Computed values

crystal & method & remark & mass per unit volume [g cm⁻³] & Young's modulus of elasticity [GPa] & mean cation coordination number & avg. bond length [Å] & formation energy [eV/atom] \\
\hline
amorphous Si oxynitride with 55% N & r²SCAN+rVV10 & a learned potential made the glass & 2.822 & 177 & 3.99 & 1.699 & -1.79 \\